Within r²SCAN, the dilute limit of As doping in orthorhombic perovskite SRO (remark: it replaces Ru) is found to have a heat of solution at saturation of 2.07 eV and a change of volume of -3.9 Å³ per solute atom.

The dilute limit of Si doping in AlTi7N8 (aluminum titanium nitride) in No. 225 was studied in r²SCAN (remark: it replaces Al), where its heat of solution at saturation equals 1.62 eV and its change of volume equals -1.2 Å³ per solute atom.

The dilute limit of Cu doping in D019 GaMn3 was studied in r²SCAN (remark: it replaces Ga), where its heat of solution at saturation equals 0.29 eV and its change of volume equals -1.4 Å³ per solute atom.

The dilute limit of As doping in Ta3Ge (tantalum germanide) in No. 82 was studied in r²SCAN (remark: it replaces Ge), where its heat of solution at saturation equals 0.00 eV and its change of volume equals -0.8 Å³ per solute atom.

The dilute limit of Ba doping in SrNi2P2 (strontium nickel phosphide) in No. 139 was studied in r²SCAN (remark: it replaces Sr), where its heat of solution at saturation equals 0.24 eV and its change of volume equals 6.2 Å³ per solute atom.

The dilute limit of Sn doping in Mo-Ru compound MoRu3 in No. 187 was studied in r²SCAN (remark: it replaces Ru), where its heat of solution at saturation equals 0.39 eV and its change of volume equals 5.9 Å³ per solute atom.

A dilute Ir solute in Ti8GeSi7 in P-1 was studied in r²SCAN (remark: it replaces Ge), where its heat of solution at saturation equals 1.88 eV and its change of volume equals 4.0 Å³ per solute atom.

The dilute limit of La doping in HfPdSb (hafnium palladium antimonide) in No. 62 was studied in r²SCAN (remark: it replaces Hf), where its heat of solution at saturation equals 0.80 eV and its change of volume equals 14.9 Å³ per solute atom.

Within r²SCAN, the dilute limit of Ga doping in alpha-tantalum hemicarbide in No. 164 (remark: it replaces Ta) is found to have a heat of solution at saturation of 2.46 eV and a change of volume of -0.7 Å³ per solute atom.

The dilute limit of Ga doping in La-Ru-In compound La9Ru4In5 in No. 139 was studied in r²SCAN (remark: it replaces In), where its heat of solution at saturation equals 0.20 eV and its change of volume equals -6.0 Å³ per solute atom.

The dilute limit of Ga doping in L12 GeMn3 was studied in r²SCAN (remark: it replaces Ge), where its heat of solution at saturation equals 0.08 eV and its change of volume equals 1.1 Å³ per solute atom.

The dilute limit of Zn doping in C49 zirconium disilicide was studied in r²SCAN (remark: it replaces Si), where its heat of solution at saturation equals 0.07 eV and its change of volume equals 1.2 Å³ per solute atom.